Simulation summary

rhombohedral LaAlO3 (R-3c), Co on Al's site / DD-RSH-CAM (remark: this charge state isn't settled) / Co–O nearest-neighbour bond length for charge -1 2.03 Å / magnitude of the Co displacement from its lattice site for defect charge -1 0.00 Å
baddeleyite (ZrO2), Co_Zr center / DD-RSH-CAM (remark: this charge state isn't settled) / Co–O nearest-neighbour bond length for charge +3 1.77 Å / magnitude of the Co displacement from its lattice site for defect charge +3 0.64 Å